DFT results

DFT-LDA predicts that ordered WS0.5Se1.5 (space group P3m1, no. 156) has a mean atomic volume of 19 Å³/atom.
GGA-PBEsol predicts that ordered Cd0.8Zn0.2Se0.2Te0.8 (space group Cm, no. 8) has a frequency of the lowest Γ-point optical mode (negative values denote imaginary frequencies) of 31.77 cm⁻¹.
SevenNet-0 (machine-learned potential) predicts that intermetallic Rh3IrAl4 (space group P4/mmm, no. 123) has a Hill shear modulus of 47.45 GPa, a Young's modulus (Voigt–Reuss–Hill average) of 132.4 GPa, an elastic modulus C11 of 253.0 GPa, an elastic modulus C12 of 190.1 GPa, an elastic modulus C13 of 188.5 GPa and an elastic modulus C33 of 254.6 GPa.
TPSS gives a sheet of Ge2Bi2Se5 (-0.5% biaxial strain in its plane) a ΔE vs. the undeformed cell of 0.392 meV atom⁻¹ and a mean normal membrane stress (tension positive) of -0.767 N/m.